When B2 LaIn is calculated with r2SCAN, the enthalpy of formation is -0.64 eV per atom.
When Ta3V3C [Fd-3m, no. 227] is calculated with r2SCAN, the V/N is 14.2 Å3/atom.
We ran r2SCAN+rVV10 on the (010) surface of Mg2GaSbN4 [Pmn21] and found that its valence band maximum below the vacuum level is 4.95 eV.
When CuGe53 [F-43m] is calculated with r2SCAN, the shear modulus G is 47 GPa and the tensile modulus is 115 GPa.
We ran r2SCAN on AgIrS2 (001) [P21/m, no. 11] and found that its surface formation energy is 1.00 J/m².
We ran r2SCAN+rVV10 on In7GaTe4Se16 [I-4] and found that its V/N is 28.1 Å3/atom.
We ran r2SCAN+rVV10 on a (011) slab of strontium tellurate (SrTeO4) [P21/c, no. 14] and found that its surface formation energy is 0.81 J/m².
We ran r2SCAN on PdCu7 [Fm-3m, no. 225] and found that its V/N is 12.0 Å3/atom.
We ran revTPSS on Nb5Ga3 [I4/mcm, no. 140] and found that its magnetization M is 0.00 Bohr magnetons per atom.
When PaB12 [Fm-3m, no. 225] is calculated with r2SCAN, the enthalpy of formation is -0.30 eV per atom.
We ran HSE06 on yttrium disulfide (YS2) [C2/m, no. 12] and found that its calculated minimum vertical gap between the valence and conduction bands is 3.13 eV.
We ran PBEsol on a neutral vacant N site in rock-salt thorium nitride [Fm-3m, no. 225] and found that its change in net magnetic moment per vacancy is 0.00 μ_B.
When the (01-12) surface of Sm2Co5Ga2 [R-3m] is calculated with r2SCAN, the surface formation energy is 1.53 J/m².
We ran the study of a defect (r2SCAN, against HSE06's band edges) on a Li interstitial in Hf2ON2 [P1, no. 1] and found that its defect formation energy at mid-gap under the most favorable growth conditions is 1.16 eV and its interstitial formation energy at mid-gap (elemental reference) is -0.30 eV.
When Ba2GaGeP [P21/m] is calculated with r2SCAN, the shear modulus G is 15 GPa and the tensile modulus is 39 GPa.
When ScMn6Sn4Ge2 [P6/mmm, no. 191] is calculated with r2SCAN, the theoretical density is 7.29 g/cm^3, the signed distance to the hull of all other phases (positive above) is 13 meV per atom, the cohesive energy E_c is 3.60 eV per atom and the Fermi-level density of states is 0.56 per eV per atom.
We ran r2SCAN+rVV10 on Hf6NiSb2 [P-62m, no. 189] and found that its bulk modulus K is 137 GPa.
When Ba7RhTa16O48 [P-31m, no. 162] is calculated with r2SCANh (remark: the magnetic order is undecided), the maximum local magnetic moment is 2.43 μ_B and the magnetization is 0.03 T.
We ran derived from r2SCAN, and from the RPA on the lowest face (on RPBE's orbitals, with r2SCAN's relaxation) on ZrIrSb [F-43m] and found that its shear modulus × atomic spacing / surface energy (RPA) is 10.7.
When Cu2CdSiSe4 [Pmn21] is calculated with DD-r2SCANH with spin-orbit coupling, the calculated band gap is 1.59 eV.
We ran r2SCAN on HfMoAl (121) [Imma, no. 74] and found that its surface formation energy is 2.29 J/m².
When the (201) surface of Th2Cu2Sn [P4/mbm] is calculated with r2SCAN, the work function φ is 3.39 eV.
We ran r2SCAN on LaMgCu2 (11-20) [P63/mmc, no. 194] and found that its surface formation energy is 1.04 J/m².
When In12OsV3O28 [Imm2, no. 44] is calculated with r2SCAN, the shear modulus G is 71 GPa and the tensile modulus is 186 GPa.